DFT results

| formula | symmetry | method | remark | result |
|---|---|---|---|---|
| Sn₂YTl₃Se₆ | C2/m | r2SCAN+rVV10 | - | permittivity at 633 nm (ε1) 11; permittivity at 633 nm (ε2) 7.4 |
| NiCo₂MgC | P4/mmm | r²SCAN | - | absorption of a small sphere in water (400 to 700 nm) 21 μm²/μm³; absorption of a small sphere in water (700 to 1350 nm) 3.8 μm²/μm³ |
| SnCuYS₃ | Cmcm | r2SCAN + SOC | - | valence spin splitting 0.00 meV; valence spin splitting coefficient α 0.00 eV Å; conduction spin splitting 0.00 meV; conduction spin splitting coefficient α 0.00 eV Å |
| FePt4Ag | P4/mmm | r²SCAN | - | unscreened plasma energy of free electrons 6.88 eV; least unscreened plasma energy over polarisations 4.25 eV; plasmonic quality −ε1/ε2 at 633 nm 0.58; sunlight absorbed by an opaque piece 28 %; daylight through a 10 nm film 18 %; width of hyperbolic range 0.00 eV |
| SnYbLa | I4/mmm | r²SCAN | - | interband ε2 (0.5 eV) 36; interband ε2 (0.75 eV) 23; interband ε2 (1 eV) 20; interband ε2 (1.25 eV) 18; interband ε2 (1.5 eV) 22; interband ε2 (2 eV) 17 |
| Mn₂Cs₃Cl₇ | I4/mmm | r2SCAN+U+rVV10 | - | net moment 0.00 μB per atom |
| Rh₈GeSb₂ | Immm | r²SCAN | - | interband ε2 (0.5 eV) 44; interband ε2 (0.75 eV) 45; interband ε2 (1 eV) 54; interband ε2 (1.25 eV) 62; interband ε2 (1.5 eV) 51; interband ε2 (2 eV) 36 |
| Ir₂TiHfAs₂ | Pm | r²SCAN | - | volume 18.0 Å³ per atom |
| Ca3Ir4Ge13 | Pm-3n | r²SCAN | metallic, and in good metals electrons carry most of the heat | bulk over shear modulus 1.76; longitudinal sound speed 4.80 km/s; transverse sound speed 2.73 km/s; mean sound speed 3.04 km/s; Debye temperature 342 K; minimum lattice thermal conductivity 0.82 W/(m K) |
| Y₄Te₃S₄ | C2/m | r2SCAN+rVV10 | - | mean electron mass 0.41 electron masses |
| Zr₂N₂S | P-3m1 | r²SCAN | - | elastic constant (C11) 288 GPa; elastic constant (C12) 139 GPa; elastic constant (C13) 101 GPa; elastic constant (C33) 266 GPa; elastic constant (C44) 99.1 GPa; elastic constant (C14) 20.8 GPa |
| Ga₂InY₂ | P4/mbm | r²SCAN | - | mean Bader basin volume (Y) 17.2 Å³; mean Bader basin volume (In) 29.4 Å³; mean Bader basin volume (Ga) 25.3 Å³ |